First-principles data

tetragonal Hf2ZrRh (P4/mmm, No. 123) / DFT (r2SCAN) / ε2 at 3 eV excluding the intraband (Drude) term 11 / ε2 at 5 eV excluding the intraband (Drude) term 10
Y3MgRh2 (Ibam) / DFT (r2SCAN) / product of resistivity and electron mean free path along the least favourable axis 38.3 ×10⁻¹⁶ Ω m²